Computed values

* the aqueous cleavage of the Si-O bond of Si(OSiH3)(OH)2-OSiH3 (a cluster model of SiO2) by water, no further explicit waters, etchant at 1 mol/L, associative path: ωB97M-V/C-PCM//B3LYP-D4 (remark: this method missed its lab check) overall free-energy barrier ΔG‡ (25 °C, largest climb from the reactants or any earlier minimum) 141.6 kJ/mol, decadic logarithm of the Eyring–Polanyi rate per bond in s⁻¹ at 25 °C in neat water -12.0